First-principles data

1. beryllium-doped GaAs with a dopant concentration of 10^16.4 cm⁻³, annealed at 400 °C after growth at 500 °C, an anion share of 0.7 and a hydrogen partial pressure of 10^−1 bar: r2SCAN (remark: in holes, at the solubility limit) log10 doping limit (cm⁻³) 20.14
2. ThAuSi (thorium gold silicide) [#187]: r2SCAN+rVV10 volumetric mass density 11.48 g/cm3, cohesive energy per atom 5.87 eV per atom, density of states at the Fermi energy 0.77 per eV per atom
3. C15 Pt2Tm, (110) slab: r2SCAN surface energy per unit area 1.6 J/m2
4. La2MgTe4 (lanthanum magnesium telluride) [#227]: HSE06 calculated band gap 1.3 eV
5. Gd3AlN (gadolinium aluminum nitride) [#221]: r2SCAN largest local moment 7.00 μ_B, magnetisation μ_0M 2.25 T, magnitude of the spin polarisation of the Fermi-level density of states 38 %, lowest energy among non-FM spin configurations, referenced to FM 11 meV per magnetic atom
6. AcTh3N5 (actinium thorium nitride) [#160]: r2SCAN calculated band gap 1.1 eV
7. SrCa2N2 (strontium calcium nitride) [#164]: r2SCAN calculated direct band gap 2.23 eV
8. Ca3Sb4O12F2 [R-3m]: r2SCAN mean atomic volume 13 Å³/atom